Calculations on aluminum at the zinc position adjacent to the hydrogen interstitial ($\mathrm{Al_{Zn}}$–$\mathrm{H_{i}}$) in zinc-blende ZnS [F$\bar{4}$3m, #216] (charge 0, C3v symmetry) with r2SCAN yield an Al–H bond length at the defect (64-site supercell, single k-point) of 1.637 Å and a total spin moment m$_{spin}$ of 0 μ_B.